Simulation summary

We ran PBEsol on magnesium oxide (MgO) [P3m1] (+1.2% shear strain between [1-100] and [11-20]) and found that its strain energy E$_s$ is 0.232 meV/atom and its shear stress is 0.520 GPa. When RbBrF$_2$ [P6$_3$/mmc] (+2.25% shear strain between [0001] and [1-100]) is calculated with PET-OMat-S (machine-learned potential), the strain energy E$_s$ is -0.030 meV/atom and the shear stress is -0.013 GPa. We ran optB88-vdW on RbY2InS4 [P-6m2] (+2% biaxial strain in the (11-20) plane) and found that its strain energy E$_s$ is 5.763 meV/atom and its average in-plane stress (tensile positive) is 1.791 GPa. We ran rigid-ion Morse (force field) on TiO2(B) [C2/m] (+1.5% shear strain between [001] and [010]) (remark: doubtful: it relaxed to a cell whose proportions differ from the given one's by over 8%) and found that its strain energy E$_s$ is 0.766 meV/atom and its shear stress is 1.313 GPa. We ran AM05 on CaZrN2 [R-3m] (+1% biaxial strain in the (0001) plane) and found that its strain energy E$_s$ is 3.292 meV/atom and its average in-plane stress (tensile positive) is 4.139 GPa. We ran vdW-DF-cx on chalcopyrite CuInS$_2$ (+3% biaxial strain in the (001) plane, other dimensions held) and found that its strain energy E$_s$ is 17.29 meV/atom and its average in-plane stress (tensile positive) is 3.858 GPa. When mercury zinc telluride (HgZn$_4$Te$_5$) [I$\bar{4}$m2] (+1.2% shear strain between [100] and [001]) is calculated with Stillinger-Weber (force field), the strain energy E$_s$ is 0.274 meV/atom and the shear stress is 0.240 GPa. When t-ZrO$_2$ (+3% uniaxial strain along [100], other dimensions held) is calculated with PET-MAD-S 1.6+D3(BJ) (machine-learned potential), the strain energy E$_s$ is 11.51 meV/atom and the axial stress under uniaxial loading (tensile positive) is 10.50 GPa.